Q: What does r2SCAN give for ZnNi₆Mn [Fm3̄m, no. 225]?
A: The shear modulus G is 91 GPa and the modulus of elasticity is 235 GPa.

Q: What does r2SCANh give for Al₂₇AgCu₈As₁₈Se₁₈ [P4̄m2, no. 115]?
A: The bandgap calculated with spin–orbit coupling (SOC) is 1.99 eV, the crystallographic density Dx is 4.25 g/cm3 and the energy above the convex hull of competing phases is 14 meV atom⁻¹.

Q: What does r2SCANh give for Zr₄Sr₄O₁₁ [Pm, no. 6]?
A: The computed minimum direct band gap is 0.81 eV, the crystallographic density Dx is 5.35 g/cm3 and the energy above the convex hull of competing phases is 58 meV atom⁻¹.

Task: estimate the r2SCAN result for Li8Ag5 [I-43m].
Answer: net magnetic moment μ 0.00 μB per atom

Q: What does r2SCAN give for W₃Ta [Fm3̄m, no. 225]?
A: The shear modulus G is 125 GPa and the modulus of elasticity is 329 GPa.

Q: What does r2SCAN+U with 4 eV on Co give for a (1 1 0)-oriented surface of zinc blende CoO [F4̄3m, no. 216] (on: cation, u: Co 4)?
A: The ΔE_ads(CO) at a metal/metalloid cation site is -0.83 eV, the ΔE_ads(H₂O) at a metal/metalloid cation site is -1.29 eV and the cation-site adsorption energy of CO relative to that of H₂O is 0.46 eV.

Q: What does HSEsol give for BeB₂C₂ [Pmmn, no. 59]?
A: The computed band gap is 1.00 eV.

Q: What does r2SCAN give for Sc₁₆Ge₁₅MoO₅₆ [R3̄m, no. 166] (remark: the magnetic order is undecided)?
A: The largest local moment is 1.02 μ_B and the saturation magnetization is 0.03 T.

Task: estimate the DD-r2SCANH result for hexagonal Nd₂O₃ (remark: 4f levels left out).
Answer: offset of the lowest direct gap above the band gap computed with DD-r²SCANH 0.40 eV

Q: What does r2SCAN+rVV10 give for a (1 3 2)-oriented surface of ordered ZnTe₀.₈Se₀.₂ [I4̄, no. 82]?
A: The surface energy per unit area is 0.46 J m⁻².

Q: What does r2SCAN give for the (211) surface of LaAl3 [Pm-3m]?
A: The surface energy per unit area is 0.42 J m⁻².

Q: What does r2SCAN give for Sc₂PbO₂ [I4/mmm, no. 139]?
A: The bulk modulus B0 is 75 GPa.

Q: What does r2SCAN give for a Fᵢ center in Cu₈BaP₄ [I4/m, no. 87]?
A: The Eb of one added F atom is 2.60 eV, the partial atomic volume of a single added F atom is 13.7 Å3 and the change in the cell's net magnetic moment due to a single fluorine interstitial is 0.00 μ_B.

Task: estimate the HSE06 result for Cr₁₂MnBa₁₇S₃₆ [P1, no. 1] (remark: the magnetic order is undecided).
Answer: largest local moment 4.31 μ_B, saturation magnetization 0.01 T and energy by which FM order is favored over the best competing order -23 meV per magnetic atom

Task: estimate the HSE06 result for AgGePS [Pca2₁, no. 29].
Answer: computed band gap 1.73 eV

Task: estimate the r2SCAN result for CuPdHf [I4mm, no. 107].
Answer: ΔHf -0.54 eV/atom

Q: What does r2SCAN give for a (0 6 1)-oriented surface of Zr₆Hf₃O [Cmc2₁, no. 36]?
A: The surface energy per unit area is 1.85 J m⁻².

Q: What does r2SCAN give for the (0001) surface of BaNiIr2 [R3m]?
A: The r²SCAN adsorption energy of F is -2.795 eV.

Task: estimate the HSE06 result for SnTi₈Ca₇O₂₄ [I4̄m2, no. 119].
Answer: bandgap calculated with spin–orbit coupling (SOC) 2.71 eV, crystallographic density Dx 4.32 g/cm3 and energy above the convex hull of competing phases 48 meV atom⁻¹

Task: estimate the r2SCAN result for MnYSi [P4/nmm, no. 129].
Answer: crystallographic density Dx 4.93 g/cm3, energy above the convex hull of competing phases -15 meV atom⁻¹, atomization energy per atom 4.68 eV/atom and density of states at the Fermi energy 0.38 per eV per atom

Q: What does PBEsol give for Ir₃PrB₂ [P6/mmm, no. 191]?
A: The bulk modulus B0 is 248 GPa.

Q: What does r2SCAN give for InZn₃CuS₅ [P1, no. 1]?
A: The high-frequency dielectric constant ε∞ (r2SCAN) is 6.23.

Task: estimate the r2SCAN result for Co₅Mn₆Ge [Cmmm, no. 65].
Answer: ΔHf -0.19 eV/atom

Q: What does r2SCAN give for CoZr₃Si₃ [C2/m, no. 12]?
A: The crystallographic density Dx is 6.00 g/cm3, the energy above the convex hull of competing phases is -2 meV atom⁻¹, the atomization energy per atom is 6.03 eV/atom and the density of states at the Fermi energy is 0.36 per eV per atom.